DFT results

amorphous silicon boron aluminum oxynitride (B/(Si+B+Al) = 0.06, Al/(Si+B+Al) = 0.05, N/(N+O) = 0.45)
functional: r²SCAN+rVV10
remark: a learned potential made the glass
density: 2.65 g cm⁻³

amorphous Al$_{0.48}$Si$_{0.39}$Y$_{0.13}$O$_{1.695}$
functional: a learned potential
density: 2.948 g cm⁻³
atomic density (N): 76.466 atoms/nm³
⟨CN_cation⟩: 4.495